Calculated properties

Calculations on ZrNbCu2Si4 (zirconium niobium copper silicide) in P4mm with r²SCAN yield a permittivity at 633 nm (ε1) of 4.3 and a permittivity at 633 nm (ε2) of 31.
Calculations on the Sc-Pd-Zn compound Sc4Pd2Zn5 in P2/m with r²SCAN yield a permittivity at 633 nm (ε1) of -9.1 and a permittivity at 633 nm (ε2) of 12.
With r²SCAN, we obtain for the Sr-Mg-Ni-Zn compound SrMgNiZn2 in Imm2 a permittivity at 633 nm (ε1) of -11 and a permittivity at 633 nm (ε2) of 15.
Calculations on the Sr-Ga-Sn compound SrGa3Sn in Imm2 with r²SCAN yield a permittivity at 633 nm (ε1) of 3.9 and a permittivity at 633 nm (ε2) of 25.
Calculations on the Sc-Mo-Bi compound Sc6MoBi2 in P-62m with r²SCAN yield a permittivity at 633 nm (ε1) of -0.03 and a permittivity at 633 nm (ε2) of 19.
Calculations on ordered SnTe0.2Se0.8 in C2/m with r2SCAN+rVV10 yield a permittivity at 633 nm (ε1) of 9.6 and a permittivity at 633 nm (ε2) of 47.
Calculations on the Mn-Ni compound Mn3Ni in Fm-3m with r²SCAN yield a permittivity at 633 nm (ε1) of 8.1 and a permittivity at 633 nm (ε2) of 12.
With r²SCAN, we obtain for Ba2Al2Ge3 (barium aluminum germanide) in C2/m a permittivity at 633 nm (ε1) of 9.8 and a permittivity at 633 nm (ε2) of 14.
Calculations on Ba2Rh2Sn in C2/c with r²SCAN yield a permittivity at 633 nm (ε1) of -0.03 and a permittivity at 633 nm (ε2) of 19.
Calculations on Ba2Pt4ZnAs3 (barium platinum zinc arsenide) in P-4m2 with r²SCAN yield a permittivity at 633 nm (ε1) of 0.19 and a permittivity at 633 nm (ε2) of 14.
Calculations on Sc2Nb3Ge3 (scandium niobium germanide) in Amm2 with r²SCAN yield a permittivity at 633 nm (ε1) of 4.4 and a permittivity at 633 nm (ε2) of 21.
Calculations on La3Au4Ga4 in Immm with r²SCAN yield a permittivity at 633 nm (ε1) of -3.6 and a permittivity at 633 nm (ε2) of 13.
With r²SCAN, we obtain for BaAuGe2 (barium gold germanide) in Cmcm a permittivity at 633 nm (ε1) of 4.7 and a permittivity at 633 nm (ε2) of 13.
With r2SCAN+rVV10, we obtain for PbTe3 (lead telluride) in I4/mmm a permittivity at 633 nm (ε1) of -0.66 and a permittivity at 633 nm (ε2) of 27.
With r²SCAN, we obtain for TiNbGeC in P-6m2 a permittivity at 633 nm (ε1) of 1.2 and a permittivity at 633 nm (ε2) of 17.
With r²SCAN, we obtain for the La-Ru-Pd compound La5Ru2Pd in I4/mcm a permittivity at 633 nm (ε1) of -4.9 and a permittivity at 633 nm (ε2) of 25.
With r²SCAN, we obtain for the Er-Rh-In compound Er4RhIn in F-43m a permittivity at 633 nm (ε1) of 0.82 and a permittivity at 633 nm (ε2) of 14.
With r²SCAN, we obtain for the Ba-Pt-Ag compound Ba3Pt8Ag in R3m a permittivity at 633 nm (ε1) of 0.60 and a permittivity at 633 nm (ε2) of 25.
Calculations on Mg2Ru5SiP2 in P4/mbm with r²SCAN yield a permittivity at 633 nm (ε1) of 7.4 and a permittivity at 633 nm (ε2) of 13.
Calculations on WNi9Si2 in P4/mmm with r²SCAN yield a permittivity at 633 nm (ε1) of -6.8 and a permittivity at 633 nm (ε2) of 34.
Calculations on Sr2Rh3CuSb4 (strontium rhodium copper antimonide) in P-4m2 with r²SCAN yield a permittivity at 633 nm (ε1) of -4.5 and a permittivity at 633 nm (ε2) of 8.1.
With r²SCAN, we obtain for the Sc-Rh-In compound ScRh2In in P4/mmm a permittivity at 633 nm (ε1) of 2.2 and a permittivity at 633 nm (ε2) of 21.
Calculations on Ca2Ir2B (calcium iridium boride) in Immm with r²SCAN yield a permittivity at 633 nm (ε1) of 7.3 and a permittivity at 633 nm (ε2) of 11.
With r²SCAN, we obtain for ZrPd4Sb (zirconium palladium antimonide) in Cmmm a permittivity at 633 nm (ε1) of 7.0 and a permittivity at 633 nm (ε2) of 21.